## amorphous Si3N4 film surface (4.3 NH2/nm² and 4.3 NH/nm²) against amorphous SiO2 film surface (4.1 OH/nm²), initial uptake of tetraisopropoxohafnium with no inhibitor, precursor pressure of 10 Pa
transition-state theory on HSE06-D3(BJ)//r²SCAN+rVV10 (no better than guessing on published processes) results
remark: r2SCAN+rVV10 missed its lab check on sticking probabilities; first steps on ideal surfaces, not a film's selectivity; one patch of a glass that a learned potential made; the slab has a lower form; this approach missed its lab check on selectivity
base-10 logarithm of the uptake rate on Si3N4 normalized to that on SiO2 at 150 °C: 0.0
base-10 logarithm of the uptake rate on Si3N4 normalized to that on SiO2 at 250 °C: 0.0
base-10 logarithm of the uptake rate on Si3N4 normalized to that on SiO2 at 350 °C: -0.4